Simulation summary

AgTeO5N (Pbcn) / r2SCAN / single-crystal elastic constant C11 69.5 GPa / single-crystal elastic constant C12 38.6 GPa / single-crystal elastic constant C13 42.3 GPa / single-crystal elastic constant C22 54.5 GPa / single-crystal elastic constant C23 35.8 GPa / single-crystal elastic constant C33 133 GPa